Computed values

formula, space group, functional, result
CaLa2Cu6, P6/mmm, DFT (r2SCAN), modulus of rigidity (G) 16 GPa; Young's modulus of elasticity 46 GPa
monoclinic Ca2 Ga1 N1 Sn1, P21/m, Boltzmann equation in the hybrid HSE06, "relative coherence contribution to the lattice thermal conductivity at 300 K (BTE, HSE06) 10.79 %; avg. phonon linewidth/frequency (300 K, BTE, HSE06) 6.06 %"